Simulation summary

gaseous FeCpMe(CO)⁻ (doublet, anion of: carbonyl(cyclopentadienyl)(methyl)iron) was studied in ωB97X-D3(BJ), where its Hirshfeld spin population on the methyl ligand equals 0.00 and its Hirshfeld spin population on the carbonyl ligand equals -0.15.
Within ωB97X-D3(BJ), gaseous GeHMeCl (name: chlorohydrido(methyl)germanium) is found to have a Hirshfeld spin population on the methyl ligand of 0.11 and a Hirshfeld spin population on the Cl atom of 0.10.